AlGaNP (space group Pmm2) by GGA-PBEsol => longest Ga–neighbour distance in the first coordination sphere 2.270 Å
N3Ti2Zr (space group P-3m1) by GGA-PBE => mass density 6.067 g/cm^3, mean nearest-neighbor separation 2.181 Å, unit-cell edge length a 3.030 Å, lattice parameter c 15.77 Å, avg. NN distance at the Ti site (6 neighbors) 2.161 Å
Al2PBr (space group R3m), on the lattice of Ga2PBr by HSE06@PBE => calculated band gap E_g 1.22 eV
Ag2MnSnS4 (space group I-42m) by GGA-PBEsol => maximum spin magnetic moment on a single atom 3.985 μB
SnBiVO5 (space group P-1) by r2SCAN meta-GGA => calculated gap between occupied and unoccupied bands at the sampled k-points (may overestimate the band gap, reported as 0 below 0.1 eV) 2.20 eV
MgZnAl4O8 (space group F-43m), +2.25% biaxial strain in the (001) plane, other dimensions held by GGA-PBE => CBM effective mass 0.33 m0
Al2As3Ga (space group I-4m2), lattice fixed to that of GaAl2P3 by PET-OMat-S (machine-learned potential) => arithmetic mean of the Voigt and Reuss shear moduli 37.69 GPa, isotropic Young's modulus in the Voigt–Reuss–Hill (VRH) scheme 101.3 GPa, C11 167.0 GPa, C12 64.13 GPa, C13 91.96 GPa, C33 139.2 GPa
N2TiZr (space group P-6m2) by r2SCAN meta-GGA => net magnetic moment μ 0.18 Bohr magnetons per atom
Cu2MgN2 (space group P-3m1) by PET-OMAD-S (machine-learned potential) => C44 68.86 GPa, Poisson's ratio ν_H in the Hill approximation 0.363, polycrystalline longitudinal sound velocity 6.003 km s⁻¹, polycrystalline shear wave velocity 2.781 km s⁻¹, elastic-constant Debye temperature T_D 430.6 K
Ge2InTe5Y (space group P3m1) by optB86b-vdW => calculated band gap E_g 0.19 eV
Ga3AlO6 (space group Cm), +3% shear strain between [100] and [010] by WC => CBM effective mass 0.26 m0
Ru7Rh3 (space group P-6m2) by DFT-LDA => calculated band gap E_g 0.00 eV